First-principles data

| Formula | Symmetry | Case | Method | Result |
|---|---|---|---|---|
| F16 Se1 W3 | P1, #1 | V$_{W}^{0}$ defect, under tungsten-rich conditions | r²SCAN+rVV10 | formation energy 4.7 eV |
| H2 Pt1 Sr2 | Pnma, #62 | spin polarization neglected | r²SCAN | formation energy per atom -0.6 eV per atom |
| Cr1 Ni1 P2 S6 | P2$_{1}$, #4 | - | HSE | calculated bandgap 1.1 eV |
| MgSn$_{2}$F$_{10}$·2H$_{2}$O | P$\bar{1}$, #2 | - | r²SCAN+rVV10 | compression modulus 26 GPa |